| crystal | space group | case | measured | theory | remark | result |
|---|---|---|---|---|---|---|
| KAuCdSe2 | P2/c | - | - | r2SCAN+rVV10 | doubtful: it includes the strain energy of another functional's geometry | formation energy -0.8 eV per atom |
| Hg7Al | Fm-3m | - | - | GGA-PBEsol | - | bulk modulus 42 GPa |
| SnS3 | P2_1/m | at 1.5 GPa | - | rev-vdW-DF2 | doubtful: the gap is so narrow that the bands may be crossed or inverted | calculated band gap 0.1 eV |
| Ru2Co3Ni2 | R3m | - | - | GGA-PBEsol | not the ground state | formation energy 0.2 eV per atom |
| ScLuZr6 | P-6m2 | - | - | BEEF-vdW | - | formation energy 0.0 eV per atom |
| C8H12 | C2/c | - | - | rVV10 | doubtful | mean electron effective mass 1.60 electron masses |
| Ba3SrGe2O8 | Amm2 | - | - | r²SCAN | - | mean electron effective mass 0.43 electron masses |
| Pb2HgSn3S6 | C2/m | - | - | r²SCAN | - | volume 26 Å³ per atom |
| Cu2HgSiSeS2Te | Cm | - | - | GGA-PBEsol | doubtful | mean electron effective mass 0.18 electron masses |
| GdZn2SiGe | P4/mmm | - | - | r²SCAN | - | net magnetic moment 1.4 μB per atom |
| 2H-WSe2 | P63/mmc | +1.12% shear strain between [1-100] and [11-20] | unstrained WSe2 (P63/mmc): refractive index = 4.5 (at 589 nm, only one index listed) | DD-RSH-CAM | - | onset of strong absorption (10 per μm) 2.122 eV; reflectance at 589 nm 38.58 %; refractive index at 589 nm 4.232; extinction coefficient at 589 nm 0.433; refractive index at 193 nm 2.285; extinction coefficient at 193 nm 2.732 |
| C3NH5Br | - | two-dimensional (2D) nanosheet | - | rVV10 | doubtful | hole mass (harmonic mean over directions) 4.699 m_e |
| Cu3InSn3Bi | Pmm2 | at 4.5 GPa | - | r²SCAN | - | density of states within about 0.2 eV of the Fermi level 0.318 states/eV per atom |
| MnPd2Sb | Fm-3m | on the lattice of MnNi2Sb | - | PET-OMat-S (machine-learned potential) | - | lowest optical phonon at the zone centre (negative if imaginary) 170.4 cm⁻¹ |
| Se2S | P1 | -3.6% biaxial strain in the (001) plane, other dimensions held | - | HSE06+D3 | - | calculated smallest direct gap 2.302 eV; hole mass (harmonic mean over directions) 1.198 m_e; energy relative to the unstrained cell 4.210 meV/atom; mean in-plane stress, positive in tension -0.556 GPa |
| InPd6Te | P4/mmm | - | - | r²SCAN | - | density of states within about 0.2 eV of the Fermi level 0.460 states/eV per atom; shear modulus (Hill average) 44.01 GPa; Young's modulus (Hill average) 120.5 GPa; elastic constant C11 200.9 GPa; elastic constant C12 131.3 GPa; elastic constant C13 131.5 GPa |
| MnPdPtO6 | P-31c | spins alternating (0001) planes | - | SCAN+rVV10 | - | largest spin moment on one atom 2.787 μB; energy relative to the ferromagnetic start 0.45 meV per Mn atom |
| RhAg6 | I4/mmm | - | - | PET-OMat-S (machine-learned potential) | - | shear modulus (Hill average) 28.59 GPa; Young's modulus (Hill average) 78.37 GPa; elastic constant C11 151.2 GPa; elastic constant C12 67.51 GPa; elastic constant C13 88.21 GPa; elastic constant C33 118.2 GPa |
| Y2NiAl4Si2 | I4/mmm | - | - | r²SCAN | - | density of states within about 0.2 eV of the Fermi level 0.347 states/eV per atom |
| Ru2Ni9As | P4/mmm | - | - | PET-OMat-S (machine-learned potential) | - | volume 12 Å³ per atom |
| Ca2LiAuIn4 | Amm2 | on the lattice of Sr2LiAuIn4 | - | GGA-PBEsol | - | density of states within about 0.2 eV of the Fermi level 0.390 states/eV per atom |
| TiAl5TaFe2 | Cm | - | - | r²SCAN | - | mean distance from the Fe site to its 8 nearest neighbours 2.567 Å |
| CoPt2Pd3 | R32 | - | - | HSE06 | - | net magnetic moment 0.7 μB per atom |
| Li2RhO3 (lithium rhodate(IV)) | Immm | - | - | PBEsol+DMFT | - | largest lasting moment of a d shell in the paramagnet 0.353 μB; largest instantaneous moment of a d shell 1.364 μB; mass enhancement of the quasiparticles 1.388 |
| RhSn | Pnma | -2.4% biaxial strain in the (100) plane | - | PBEsol+DMFT | - | largest lasting moment of a d shell in the paramagnet 0.041 μB; largest instantaneous moment of a d shell 1.129 μB; mass enhancement of the quasiparticles 1.067 |
| Ni8Cd | I4/mmm | - | - | HISS | doubtful: the cell isn't fully relaxed | calculated band gap 0.0 eV |
| Li6PO5I | F-43m | +2% biaxial strain in the (001) plane | - | r²SCAN | - | mean electron effective mass 0.54 electron masses |
| MnPtNi4 | Cmmm | - | - | r²SCAN | - | density of states within about 0.2 eV of the Fermi level 0.714 states/eV per atom; spin polarisation near the Fermi level -50.17 %; largest spin moment on one atom 3.794 μB |
| Mg3STe2 | Imm2 | - | - | N12-SX | - | calculated band gap 3.1 eV |
| ZnHg4Se2Te3 | Cm | - | - | HSE06 | - | calculated band gap 0.0 eV |
| TlIBr6 | R-3m | - | - | r²SCAN | - | lowest optical phonon at the zone centre (negative if imaginary) -40.91 cm⁻¹ |
| BaZnPbGa2 | Imm2 | - | - | WC | - | density of states within about 0.2 eV of the Fermi level 0.323 states/eV per atom |